DFT results

Mo(C6H6)2 adsorbed on TiN(111), with a full layer of O in the places of the next N, coverage 1.08 per nm², intact / r2SCAN+rVV10 (remark: an idealized termination) / surface preparation energy (distortion to the adsorption geometry): 0.09 eV / adsorbate contribution to the deformation energy: 0.01 eV / E<sub>int</sub> between the deformed adsorbate and surface: -1.49 eV / ΔE<sub>c</sub>,nl on adsorption (nonlocal dispersion term): -0.54 eV
isolated Nb atom on free-standing monolayer h-BN with a four-atom hole (one N and its 3 neighbours) passivated by one H on each of its 6 rim atoms / HSE06+rVV10 on r2SCAN+rVV10 geometries (remark: not checked against measurements; a trap on the path costs more to leave; assumes that the spin changes freely) / penetration barrier through the sheet from the landing site: 0.94 eV
Si<sub>3</sub>N<sub>4</sub>/Al<sub>0.25</sub>Ga<sub>0.75</sub>N (polar faces), N atom (bonded to 3 Si at 1.73 to 1.86 Å; 3.0 Å from the defect's centre; 3.9 Å into the amorphous Si3N4 from the interface at the N face (000-1) of Al0.25Ga0.75N) at an N vacancy (charge +3; 1.8 Å into the amorphous Si3N4 from the interface at the N face (000-1) of Al0.25Ga0.75N) in a stack / HSE06 ΔSCF (remark: atoms' shifts narrowly missed their lab check; one small model of the interface; includes this model's interface dipole) / ΔBE(N 1s) vs. the interior average of defect-free Al<sub>0.25</sub>Ga<sub>0.75</sub>N: 1.58 eV
interstitial O in amorphous Ga-Zn oxide (Ga:Zn = 5:1), at a site where it rests at charge 0 as a peroxide ion, with O bonded to Ga at 1.94 Å, Ga at 2.27 Å, and O bonded to Ga at 1.92 Å, Zn at 2.25 Å, Ga at 2.32 Å, Fermi level at the conduction band minimum, against ½O2 / HISS (remark: a learned potential made the glass; not checked against measurements, and a related check on crystals missed; one site in one model) / defect formation energy, q = 0: 1.47 eV / defect formation energy, q = -2: -3.26 eV
β-Si<sub>3</sub>N<sub>4</sub>(0001) bearing 6.0 NH<sub>2</sub> groups and 6.0 NH groups per nm², reaction N-H* + SiH3(NiPr2) → N-SiH3* + HNiPr2 (first ligand exchange), A = 1.50 nm² per surface cell / r2SCAN+rVV10 / Bader charge of the reacting H atom at the transition state: 0.48 e / Bader charge of the reacting Si atom at the transition state: 2.90 e
Σ9 (114)[1-10] symmetric tilt grain boundary in CsCl-type RhAl / PBEsol + Landauer transport (remark: the same calculation in r2SCAN missed its lab check on pure metals' clean boundaries) / specific resistance: 3.55 fΩ m² / average probability of electron reflection: 62.1 % / area-normalized Landauer conductance: 0.1750 ×10¹⁵ S/m²
amorphous 3:2:1 indium-gallium-zinc oxide, Ga atom (neighbours O at 1.80, 1.89 and 1.90 Å; nearest metal Zn at 2.66 Å; 1.83 Å from the defect) with the most spin in its sphere at an O vacancy holding one H (charge 0; as H on metal; the missing O was bonded to 1 Ga and 3 Zn; nearest metals Zn at 1.7 Å, Ga at 1.8 Å, Zn at 2.0 Å, In at 3.2 Å and Ga at 3.5 Å) / r²SCAN (remark: a learned potential made the glass; this form is never the stable one in HSE06) / s-orbital spin population in the atom's PAW sphere: 0.084 electrons / atomic p spin population (PAW sphere): 0.112 electrons / d-projected spin population within the atomic PAW sphere: 0.010 electrons
low-density a-InGaZnO<sub>4</sub> model with ρ = 5.53 g·cm⁻³, O atom (bonded to 1 In and 2 Ga; 3.04 Å from the defect) at an O vacancy holding two H (charge 0; as two H on metals; the missing O was bonded to 2 In and 2 Zn; nearest metals In at 2.0 Å, Zn at 2.2 Å, In at 2.3 Å, Zn at 2.5 Å and Zn at 3.5 Å) / HSE06 on r2SCAN geometries (remark: such values missed their lab check; a learned potential made the glass) / NQCC C_Q for ¹⁷O: 4.06 MHz
polar orthorhombic ZrO<sub>2</sub> (space group 29) with cation-site Ba at 3.12% and compensating O vacancies on 1.56% of the O sublattice, epitaxial constraint: polar phase (001), biaxial strain +1%, orientation of lowest energy for this phase, 1 SQS, Zr<sub>31</sub>BaO<sub>63</sub> / HSE06 on r2SCAN+rVV10 geometries (remark: not checked against measurements) / E<sub>HOMO</sub> − E<sub>HOMO</sub>(polar Pca2_1 film), anion-aligned: -0.01 eV / conduction band minimum relative to that of the polar Pca21 film (aligned at the anions): 0.06 eV
α-aluminum oxide (R-3c, no. 167), C<sub>O</sub> defect, charge +1, spin 1/2, about C1 symmetry, nucleus: O with 4 Al at 1.84 to 2.17 Å, 2.51 Å from the atom with the most spin / HSE06 (remark: this charge is never the stable one) / isotropic hyperfine parameter a for ¹⁷O: -30.1 MHz / ¹⁷O anisotropic hfi parameter (A∥ − a)/2: -9.64 MHz / eQV_zz/h at the ¹⁷O nucleus: 2.15 MHz / nuclear quadrupole coupling asymmetry η: 0.21 / net unpaired spin inside the atomic Voronoi polyhedron: 0.059 electrons / s-orbital spin population in the atom's PAW sphere: 0.004 electrons
Σ21 (4-21)[11-2] symmetric tilt grain boundary in fluorite CoSi2 / r2SCAN + Landauer transport (remark: this method missed its lab check on pure metals' clean boundaries; may depend on the cell's size) / specific resistance: 1.72 fΩ m² / average probability of electron reflection: 58.0 % / area-normalized Landauer conductance: 0.3376 ×10¹⁵ S/m²
a-In-Zn-O (cation ratio In:Zn = 1:1), Zn atom (bonded to 4 O and 1 H; to 4 O without the defect; 1.84 Å from the defect) at interstitial H (charge -1; as H on metal; nearest metals Zn at 1.7 Å, Zn at 1.8 Å, In at 2.2 Å, Zn at 3.3 Å and Zn at 3.3 Å) / HSE06 on r2SCAN geometries (remark: such values missed their lab check; a learned potential made the glass; usually not the lowest form at this charge; includes a lasting rearrangement of the glass; the sign means little, as η is near 1) / ⁶⁷Zn NQCC (C_Q): 26.3 MHz